Simulation summary

When the (031) surface plane of MnFe6In3GaTiO18 [Pnn2, no. 34] is calculated with r2SCAN+U, the surface energy is 1.09 J/m².
When the (11-2) surface plane of SrTa2H6 [Cc, no. 9] is calculated with DFT-r2SCAN, the surface energy is 1.05 J/m².
When the (111) surface plane of V3Fe4Ga [Im-3m, no. 229] is calculated with DFT-r2SCAN, the surface energy is 2.37 J/m².
When the (105) surface plane of SrCoGe [I41md, no. 109] is calculated with DFT-r2SCAN, the surface energy is 0.86 J/m².